crystal	system	theory	remark	ΔE$_{seg}$ (bulk Rh substitutional reference, negative = exothermic segregation) [eV]
F solute at the Σ3 (112)[1$\bar{1}$0] STGB in fcc Rh	solute at the most compressed Rh site of the GB, 1 atom per 0.71 nm²	r2SCAN	this method missed its lab check	-0.06